First-principles data

When a slab model of the orthorhombic Pca21 Hf0.5Zr0.5O2 (001) surface (free-standing, 6 cation layers) (polar axis c, Hf and Zr in alternate planes, at -1.5% biaxial strain, bare, faces named by its polarization as cut) is calculated with r2SCAN+rVV10 (remark: not checked against measurements; the film left that phase as it relaxed, and what it became depends on the search), the average cation Bader charge in cation layer 1 (counted from the positive polar surface) is 2.59 e, the average cation Bader charge in cation layer 2 (counted from the positive polar surface) is 2.65 e, the average cation Bader charge in cation layer 3 (counted from the positive polar surface) is 2.65 e, the average cation Bader charge in cation layer 4 (counted from the positive polar surface) is 2.65 e, the average cation Bader charge in cation layer 5 (counted from the positive polar surface) is 2.65 e and the average cation Bader charge in cation layer 6 (counted from the positive polar surface) is 2.59 e.
We ran r2SCAN+rVV10 on a free-standing (110) film of 8 cation layers cut from tetragonal (P42/nmc) ZrO2 (indexed on a 3.6 × 3.6 × 5.2 Å cell, with 2 H2O taken up on each face per 26 Å² cell) (remark: not checked against measurements) and found that its layer-averaged cation Bader charge (cation layer 1 from the surface, mean of top and bottom) is 2.71 e, its layer-averaged cation Bader charge (cation layer 2 from the surface, mean of top and bottom) is 2.68 e, its layer-averaged cation Bader charge (cation layer 3 from the surface, mean of top and bottom) is 2.69 e and its layer-averaged cation Bader charge (cation layer 4 from the surface, mean of top and bottom) is 2.68 e.
We ran r2SCAN+rVV10 on a slab model of the orthorhombic Pca21 HfO2 (111) surface (free-standing, 5 cation layers) (polar axis ∥ c, double-sided H2O adsorption at 2 per 45 Å² per face) (remark: not checked against measurements) and found that its average cation Bader charge in cation layer 1 (counted from the positive polar surface) is 2.65 e, its average cation Bader charge in cation layer 2 (counted from the positive polar surface) is 2.66 e, its average cation Bader charge in cation layer 3 (counted from the positive polar surface) is 2.66 e, its average cation Bader charge in cation layer 4 (counted from the positive polar surface) is 2.67 e and its average cation Bader charge in cation layer 5 (counted from the positive polar surface) is 2.66 e.